Computed values

| Formula | Space group | System | Functional | Result |
|---|---|---|---|---|
| RhCu3 | Cmmm | +1.5% biaxial strain in the (001) plane, other dimensions held | PBEsol | lowest optical phonon at the zone centre (negative if imaginary) 87.44 cm⁻¹ |
| TaNbMo₂ | Pmmm | - | PET-OMat-S (machine-learned potential) | formation energy -0.1 eV/atom |